Calculated properties

formula, system, theory, remark, result
Ti in the symmetric tilt Σ3(112)/[1-10] GB of fcc Al, "substituting for Al 2.9 Å from the boundary plane, one solute atom per 0.78 nm²", r2SCAN, this method missed its lab check; may depend on the cell's size, segregation energy ΔE_seg from a bulk Al substitutional site (negative if bound) -0.07 eV
Sn at the coincidence interface of Al(111) with Al2-terminated α-Al2O3(0001), "one solute atom per 0.83 nm², matched at 3:1 surface cells, rotated by 30°, Al2O3 strained by 2.8% and 2.8%", RPBE, "not checked against measurements; an idealized interface, with no sites tried inside the Al2O3; the interface's composition is only metastable", "minimum segregation energy over all sites, relative to a substitutional site in bulk Al (negative if bound) -0.20 eV"
Ti at the Al(111)/Ti-terminated TiN(111) coincidence interface, "one solute atom per 0.90 nm², matched at 13:12 surface cells, rotated by 16.1°, TiN strained by -1.7% and -1.7%", r2SCAN, "not checked against measurements; an idealized interface, with no sites tried inside the TiN; may depend on the cell's size", "minimum segregation energy over all sites, relative to a substitutional site in bulk Al (negative if bound) -0.25 eV"